According to r²SCAN+rVV10, the reaction Si-H + H2 → Si-H + H2 of one molecule with one Si-H bond in Si-rich a-SiN:H with 13 at.% H (Si52N56H16 model) (at one 1.5 Å bond picked for a low transition state, with the attacked Si bonded to 1 H, 1 N and 2 Si, and the leaving H to 1 Si, with the molecule beside it, before it reacts) (remark: the glass is a bond-switching model) has a Si–H distance for the scissile bond (attacked to departing atom) of 1.50 Å, a Si–H distance (attacked atom to the molecule's attacking atom) of 2.35 Å, a H···H distance (attacking atom of the molecule to transferred atom) of 0.76 Å and a H–H distance between the leaving and transferred atoms of 1.72 Å.